Calculated properties

According to PBE0-D3(BJ)//ωB97X-D3(BJ), the gas-phase dissociation ZnMe(NEt2) → Zn(NEt2) + CH3 (remark: not checked against measurements) has a bond cleavage energy at 0 K of 3.19 eV. At the B2GP-PLYP-D3(BJ)//ωB97X-D3(BJ) level, cleavage of the AlBr–H bond in gas-phase AlHBr (remark: not checked against measurements) shows a bond cleavage energy at 0 K of 1.48 eV. At the CCSD(T)//ωB97X-D3(BJ) level, the gas-phase dissociation BF(OH) → BF + OH (remark: not checked against measurements) shows a bond cleavage energy at 0 K of 3.90 eV. At the ωB97M-V//ωB97X-D3(BJ) level, the gas-phase dissociation SnMe3Br → SnMe2Br + CH3 (remark: not checked against measurements) shows a bond cleavage energy at 0 K of 2.93 eV.